Task: estimate the HISS result for CdRhF6 [R-3, rhombohedral].
Answer: theoretical band-gap energy 3.54 eV

Task: estimate the hybrid DFT (HSE06) result for Hf3ZrSe5Te3 [P3m1, trigonal].
Answer: theoretical band-gap energy 0.00 eV